| Formula | Space group | Functional | Remark | Result |
|---|---|---|---|---|
| BaN8Si6 | Imm2 | r²SCAN | - | bandgap pressure coefficient α_P 1.9 meV/GPa; calculated V(dE_g/dV) -0.33 eV; bulk modulus −V(∂P/∂V) 171 GPa |
| C7H14ClN10O6Sm | P-1 | r²SCAN+rVV10 | 4f levels left out | bandgap pressure coefficient α_P -80.6 meV/GPa; calculated V(dE_g/dV) 1.95 eV; calculated change in the smallest direct energy gap per unit volumetric strain 1.95 eV; bulk modulus −V(∂P/∂V) 24.2 GPa |
| CH3CoNa3O7P2 | P2_1/m | r²SCAN+rVV10 | - | bandgap pressure coefficient α_P -16.2 meV/GPa; calculated V(dE_g/dV) 0.72 eV; calculated change in the smallest direct energy gap per unit volumetric strain 0.58 eV; volume dependence of the magnetic moment, ∂ln m/∂ln V 0.03; bulk modulus −V(∂P/∂V) 44.9 GPa |
| Ba2IrNiO6 | Fm-3m | r²SCAN+U | - | bandgap pressure coefficient α_P -4.3 meV/GPa; calculated V(dE_g/dV) 0.62 eV; calculated change in the smallest direct energy gap per unit volumetric strain 0.62 eV; volume dependence of the magnetic moment, ∂ln m/∂ln V 0.13; bulk modulus −V(∂P/∂V) 143 GPa |
| Cs2MnP2Se6 | P2_1/c | r²SCAN+rVV10 | - | bandgap pressure coefficient α_P -60.7 meV/GPa; calculated V(dE_g/dV) 1.12 eV; calculated change in the smallest direct energy gap per unit volumetric strain 1.08 eV; volume dependence of the magnetic moment, ∂ln m/∂ln V 0.03; bulk modulus −V(∂P/∂V) 18.4 GPa |
| Fe2O7Rb8 | P2_1/c | r²SCAN+U | - | bandgap pressure coefficient α_P 93.7 meV/GPa; calculated V(dE_g/dV) -3.40 eV; calculated change in the smallest direct energy gap per unit volumetric strain -3.44 eV; volume dependence of the magnetic moment, ∂ln m/∂ln V 0.04; bulk modulus −V(∂P/∂V) 36.3 GPa |
| trifluorobromomethane | P2_1/c | r²SCAN+rVV10 | - | bandgap pressure coefficient α_P -142 meV/GPa; calculated V(dE_g/dV) 1.23 eV; calculated change in the smallest direct energy gap per unit volumetric strain 1.10 eV; bulk modulus −V(∂P/∂V) 8.7 GPa |
| Ca2O6RuSn | P2_1/c | r²SCAN | - | bandgap pressure coefficient α_P 0.5 meV/GPa; calculated V(dE_g/dV) -0.09 eV; calculated change in the smallest direct energy gap per unit volumetric strain 0.29 eV; volume dependence of the magnetic moment, ∂ln m/∂ln V 0.21; bulk modulus −V(∂P/∂V) 173 GPa |